First-principles data

Compound	System	Method	Remark	Surface stress along the cell's 5.23 Å edge (positive if tensile) [N/m]	Surface stress perpendicular to the cell's 5.23 Å edge (positive if tensile) [N/m]	Magnitude of the shear surface stress along the cell's 5.23 Å edge [N/m]
free-standing (100) slab of monoclinic (P21/c) ZrO2 with 6 cation layers	with 1 adsorbed HF per face in a 28 Å² surface unit cell	r²SCAN+rVV10	not checked against measurements	0.65	-0.30	0.05